Computed values

We ran PET-MAD-S 1.6 (machine-learned potential) on ordered Ge₀.₅Sn₀.₅S₂ [I-4] and found that its modulus of rigidity (Hill average) is 10.63 GPa, its polycrystalline Young's modulus (Hill) is 24.96 GPa, its elastic stiffness constant C11 is 26.61 GPa, its elastic stiffness constant C12 is -4.72 GPa, its elastic stiffness constant C13 is 21.60 GPa and its elastic stiffness constant C33 is 52.15 GPa.

We ran PET-OMat-S (machine-learned potential) on CaPtCu2 [R3m] and found that its modulus of rigidity (Hill average) is 26.60 GPa, its polycrystalline Young's modulus (Hill) is 69.43 GPa, its elastic stiffness constant C11 is 143.9 GPa, its elastic stiffness constant C12 is 56.43 GPa, its elastic stiffness constant C13 is 17.64 GPa and its elastic stiffness constant C33 is 89.99 GPa.

When RbKNaTiOF5 [Imm2] is calculated with SevenNet-l3i5+D3(BJ) (machine-learned potential), the modulus of rigidity (Hill average) is 24.79 GPa, the polycrystalline Young's modulus (Hill) is 62.79 GPa, the frequency of the highest optical mode at Γ in the computed cell is 875.0 cm-1, the Voigt-Reuss-Hill Poisson ratio ν_VRH is 0.266, the longitudinal wave velocity of the polycrystalline aggregate is 4.813 km/s and the polycrystalline transverse sound velocity is 2.716 km/s.

When MgPb₂SSe₂ [Cmc2₁] is calculated with PET-MAD-S 1.6 (machine-learned potential), the modulus of rigidity (Hill average) is 15.64 GPa, the polycrystalline Young's modulus (Hill) is 39.60 GPa, the Voigt-Reuss-Hill Poisson ratio ν_VRH is 0.266, the longitudinal wave velocity of the polycrystalline aggregate is 2.790 km/s, the polycrystalline transverse sound velocity is 1.575 km/s and the elastic Debye temperature θD is 172.6 K.